Compound	Case	Theory	Remark	Result
the first intermediate in the aqueous cleavage of the Si-N bond of SiF3-NHSi(CH3)3 (a cluster model of SiCN) by HF2⁻	3 further explicit waters, etchant at 1 mol/L, associative path; at this point: adduct	ωB97M-V/SMD//B3LYP-D4	-	Si-N Wiberg bond order (bond to the leaving group) 0.76; intrinsic atomic orbital charge on the central Si 1.99 e; intrinsic atomic orbital charge on the leaving N -1.17 e
amorphous ternary oxide containing gallium and zinc in a mole ratio of 2 to 1	O atom (bonded to 2 Ga and 1 Zn; 3.56 Å from the defect) at interstitial H (charge -1; as a hydroxyl; nearest metals Ga at 2.4 Å, Zn at 2.4 Å, Zn at 2.5 Å, Ga at 3.0 Å and Ga at 3.4 Å)	HSE06 on r2SCAN geometries	such values missed their lab check; a learned potential made the glass; metals trap two of the electrons; includes a lasting rearrangement of the glass	quadrupole coupling C_Q of ¹⁷O 3.93 MHz